Computed values

Q: What does r2SCAN meta-GGA give for interstitial O in amorphous In-Zn oxide (In:Zn = 1:3) (at a site where it rests at charge 0 as a peroxide ion, with O bonded to Zn at 1.94 Å, In at 2.17 Å, and O bonded to Zn at 1.98 Å, In at 2.24 Å, In at 2.63 Å) (remark: a learned potential made the glass; not checked against measurements, and a related check on crystals missed; a single hole may be bound too weakly; one site in one model)?
A: The transition level below conduction band (0/-1) is 0.22 eV and the transition level above valence band (0/-1) is 0.79 eV.

Q: What does r2SCAN meta-GGA give for the C_Si–H_i center in beta-Si3N4 (charge +1, C1 symmetry, local vibrational mode: the 3rd highest of 5, shared by the defect's C and H)?
A: The share of the mode's kinetic energy (on the defect's H) is 0.39, the share of the mode's kinetic energy (on the defect's C) is 0.25, the share of the mode's kinetic energy (on an N 1.00 Å from the defect's H) is 0.14, the share of the mode's kinetic energy (on an N 1.40 Å from the defect's C) is 0.05, the share of the mode's kinetic energy (on an N 1.41 Å from the defect's C) is 0.03 and the share of the mode's kinetic energy (on an N 1.37 Å from the defect's C) is 0.02.

Task: estimate the rev-vdW-DF2 result for NH2/O-terminated TiN(111), the O filling every site of the would-be next N layer (coverage 1.08 per nm², intact) (remark: not checked against measurements; an idealized termination; a bond of the surface opens).
Answer: adsorption energy (negative if bound) -2.83 eV

Q: What does transition-state theory with Eckart tunneling on r2SCAN-D4//ωB97X-D3(BJ) give for the gas-phase reaction Hf(N(CH3)2)3Cp + HOSiH2OSiH2OH → Hf(OSiH2OSiH2OH)(N(CH3)2)2Cp + HN(CH3)2 (second reactant: a molecular model of a pair of neighbouring silanols; surface modeled: silica) (remark: not checked against measurements; a proton relay through the neighboring OH wasn't searched, and can be far lower; overstated, as the saddle lies below the reactants)?
A: The log10 of the rate constant in cm³ molecule⁻¹ s⁻¹ (100 °C, high-pressure limit) is -11.4, the log10 of the rate constant in cm³ molecule⁻¹ s⁻¹ (200 °C, high-pressure limit) is -12.9, the log10 of the rate constant in cm³ molecule⁻¹ s⁻¹ (300 °C, high-pressure limit) is -13.8 and the log10 of the rate constant in cm³ molecule⁻¹ s⁻¹ (400 °C, high-pressure limit) is -14.5.

Task: estimate the rev-vdW-DF2 result for the reaction Co(CH2CCH2)(CO)2* → Co(CO)2* + CH2CCH2* on Co(0001) (remark: this method missed its lab check).
Answer: activation barrier from the adsorbed reactant 0.38 eV

Q: What does one-shot HSE06 on r2SCAN+rVV10 orbitals and geometries give for a free-standing θ-Al2O3(100) slab (C2/m) with 6 cation layers (indexed on a 11.8 × 2.9 × 5.6 Å cell, 2×1 cell, with 1 × (O replaced by 2 F) on each face per 33 Å² cell) (remark: not checked against measurements)?
A: The surface energy (mean of both faces, relative to the crystal and free HF and H2O at 0 K) is 0.38 J/m², the energy relative to the bulk α (corundum, R-3c) phase and free HF and H2O at 0 K is 109.3 meV per cation, the energy of the crystal that it was cut from relative to the bulk α (corundum, R-3c) phase is 45.1 meV per cation, the energy change from the bare film (per O replaced by 2 F, taking up HF and giving off H2O, negative if favorable) is -0.605 eV and the change in ionisation energy from the bare film (from the bulk band edge, mean of both faces) is 2.37 eV.

Q: What does r2SCAN+rVV10 give for the reaction O-H* + HfCl4 → O-HfCl3* + HCl at a full inhibitor layer of butylphosphonic acid (bound by BuPO3H2 + OH* → PC4H10O3* + H2O; 4.7 per nm²), less one molecule per cell, on amorphous Ta2O5 with 4.7 OH per nm² (1.27 nm² cell) (remark: not checked against measurements; an unconfirmed saddle; one patch of a glass that a learned potential made; the reference layer relaxed to a lower form; the slab has a lower form)?
A: The transition-state energy (relative to the separated reactants) is 0.51 eV, the activation barrier (from the adsorbed state) is 2.18 eV and the shift of the transition-state energy by the inhibitor (inhibited less uninhibited surface, each at its best site) is 1.89 eV.

Q: What does HSE06 on r2SCAN+rVV10 geometries give for Al0.75Sc0.25N in the flat-layer P6_3/mmc-type hexagonal structure (planarity imposed), 8.33% of cation sites occupied by Lu (stress-free, one quasi-random Al32Sc12Lu4N48 cell) (remark: this method missed its lab check)?
A: The calculated band gap (counting any defect levels) is 2.80 eV.